- the reaction Ru(CH2CHCHCH2)(PhEt)* → Ru(cyclo[C(CH2CH2)CHCHCHCHCH])(CH2CHCHCH2)* + H* on Ru(10-15) precovered with 5.9 NH per nm², 1.69 nm² cell, PhEt: ethylbenzene: rev-vdW-DF2 (remark: this method missed its lab check on clean surfaces' barriers; the layer rearranges into a higher form than its reference, and a lower one may exist; the barrier may be far too high, as the path may not begin at the reactant's lowest pose; the search may have missed a lower arrangement of the layer) ETS − EIS, with the adsorbed reactant as initial state 0.99 eV
- CH4(ad) → CH3(ad) + H(ad) on Al/Co-terminated CoAl(110) precovered with AlCl at 4.4 × 10¹⁴ cm⁻², 0.91 nm² surface supercell: RPBE//rev-vdW-DF2 (remark: the program warned about an electronic state; the reactant is unbound in this method, so this means little) ETS − EIS, with the adsorbed reactant as initial state 0.89 eV
- splitting of adsorbed CH3Br into adsorbed CH3 and one bromine adatom on the silicon-terminated (210) face of HfSi (axis lengths b < c < a): optB88-vdW//rev-vdW-DF2 (remark: the same calculation in rev-vdW-DF2 missed its lab check) ETS − EIS, with the adsorbed reactant as initial state 0.58 eV, ETS − E(gas-phase reactant) -0.33 eV
- reaction Cu(Cp)* → Cu(cyclo[CCHCHCHCH])* + H* on Cu(111): rev-vdW-DF2 (remark: this method missed its lab check) ETS − EIS, with the adsorbed reactant as initial state 1.58 eV
- H-transfer step from adsorbed CH3C(C)OH to the Ir(100) surface, CH3C(C)OH* → CH2C(C)OH* + H*: RPBE//rev-vdW-DF2 ETS − EIS, with the adsorbed reactant as initial state 1.16 eV
- the reaction AlBrCl2* → AlBrCl* + Cl* on Al-terminated D023-ZrAl3(110): optB88-vdW//rev-vdW-DF2 (remark: the same calculation in rev-vdW-DF2 missed its lab check) ETS − EIS, with the adsorbed reactant as initial state 0.13 eV, ETS − E(gas-phase reactant) -2.12 eV
- SiH3Cl* dissociation to SiH3* + Cl* over Cl-precovered (8.1 nm⁻²), Si-terminated tetragonal MoSi2(112), 1.24 nm² surface supercell: r²SCAN+rVV10//rev-vdW-DF2 (remark: the same calculation in rev-vdW-DF2 missed its lab check on clean surfaces' barriers; the surface itself rearranges; the layer has a lower arrangement that the search missed; may include a further rebuilding of the surface) ETS − EIS, with the adsorbed reactant as initial state 2.62 eV
- formation of cyclo[CH2CH2CHCHCH]* and H* from cyclo[CH2CH2CH2CHCH]* on the RuAl(110) facet with Al/Ru termination: r²SCAN+rVV10//rev-vdW-DF2 (remark: the same calculation in rev-vdW-DF2 missed its lab check; the slab's lower magnetic state isn't used) ETS − EIS, with the adsorbed reactant as initial state 0.27 eV, ETS − E(gas-phase reactant) -1.31 eV
- SiH3Cl* → SiH3* + Cl* reaction on dmap-precovered (1.9 dmap/nm²) NiSi(111) with Ni/Si termination, 1.54 nm² cell, dmap: 1-dimethylamino-2-propoxide: optB88-vdW//rev-vdW-DF2 (remark: the same calculation in rev-vdW-DF2 missed its lab check on clean surfaces' barriers; the layer has a lower arrangement that the search missed; the barrier may be too low, as DFT didn't follow the whole path) ETS − EIS, with the adsorbed reactant as initial state 0.12 eV, reverse activation energy relative to the separately adsorbed products 1.20 eV, ETS − E(gas-phase reactant) -0.57 eV
- reaction SiCl* → Cl* + Si* on Ni-terminated δ-Ni2Si(100) (axes b < a < c) precovered with 15.3 Si per nm², 1.05 nm² surface supercell: rev-vdW-DF2 (remark: this method missed its lab check on clean surfaces' barriers; the surface itself rearranges; the barrier may be too high, as the path starts above the reactants' lowest state) ETS − EIS, with the adsorbed reactant as initial state 0.83 eV
- O-transfer step from adsorbed HCO to the Rh(100) surface, HCO* → CH* + O*: RPBE//rev-vdW-DF2 ETS − EIS, with the adsorbed reactant as initial state 1.06 eV
- reaction Co(tmeda)* → Co(CH3N(CH3)CH2CHN(CH3)CH3)* + H* on Co/Si-terminated CoSi2(110), tmeda: tetramethylethylenediamine: RPBE//rev-vdW-DF2 ETS − EIS, with the adsorbed reactant as initial state 0.69 eV
- CHCHCHCHC(a) → CHCHCH(a) + CHC(a) at the Si-terminated Mo5Si3(110) surface: RPBE//rev-vdW-DF2 ETS − EIS, with the adsorbed reactant as initial state 1.27 eV
- reaction Ni(acac)2* → Ni(acac)* + acac* on Al/Ni-terminated NiAl(110) precovered with 4.9 C2H5 per nm², 1.64 nm² cell, acac: acetylacetonate: RPBE//rev-vdW-DF2 (remark: the layer rearranges into a higher form than its reference, and a lower one may exist; getting through the layer probably has a higher barrier; DFT didn't follow the whole path; the reactant is unbound in this method, so this means little) ETS − EIS, with the adsorbed reactant as initial state 2.53 eV
- reaction Al(N(CH3)2)3I* → Al(N(CH3)2)3* + I* on Al/Cu-terminated θ-CuAl2(101): rev-vdW-DF2 (remark: this method missed its lab check) ETS − EIS, with the adsorbed reactant as initial state 0.56 eV
- decomposition of adsorbed Mo(C6H6)2 to adsorbed Mo(C6H6) and adsorbed C6H6 on the Mo(321) surface: r²SCAN+rVV10//rev-vdW-DF2 (remark: the same calculation in rev-vdW-DF2 missed its lab check; an adsorbate's ring lies on the surface, and has nearly left its metal; close to its periodic image, so may depend on the cell's size; the barrier may be too low, as DFT didn't follow the whole path; DFT didn't follow the whole path; an earlier saddle may be higher) ETS − EIS, with the adsorbed reactant as initial state 0.06 eV